First-principles data

crystal; theory; result
RuAl with 5% Re substituted for Ru; VASP (PBEsol), unrelaxed; "antiphase boundary energy on the glide plane 816 mJ/m²; antiphase boundary energy on the cross-slip plane 1127 mJ/m²; change of the lattice constant by the solute 0.223 %"
NiAl with 6% Pt substituted for Ni; our DFT code (PBE); "antiphase boundary energy on the glide plane 644 mJ/m²; antiphase boundary energy on the cross-slip plane 706 mJ/m²; change of the lattice constant by the solute 0.972 %"
Al3Li with 4.8% Be for Li; DFT (PBE); "antiphase boundary energy on the glide plane 79 mJ/m²; antiphase boundary energy on the cross-slip plane 59 mJ/m²; change of the lattice constant by the solute -0.619 %; site-exchange energy 0.00 eV"
RuAl with 3% Ta substituted for Al; VASP (PBEsol), unrelaxed; "antiphase boundary energy on the glide plane 1041 mJ/m²; antiphase boundary energy on the cross-slip plane 1357 mJ/m²; change of the lattice constant by the solute 0.385 %"
Ni3Ge with 6% V for Ge; our DFT code (PBE); "antiphase boundary energy on the glide plane 457 mJ/m²; antiphase boundary energy on the cross-slip plane 411 mJ/m²; change of the lattice constant by the solute -0.160 %"
Al3Li with 3% Ir substituted for Al; DFT (PBE); "antiphase boundary energy on the glide plane 83 mJ/m²; antiphase boundary energy on the cross-slip plane 93 mJ/m²; change of the lattice constant by the solute -0.745 %; site-exchange energy 0.20 eV"
Cu3Au with 1.5% Be for Au; our DFT code (PBE); "antiphase boundary energy on the glide plane 94 mJ/m²; antiphase boundary energy on the cross-slip plane -10 mJ/m²; change of the lattice constant by the solute -0.279 %"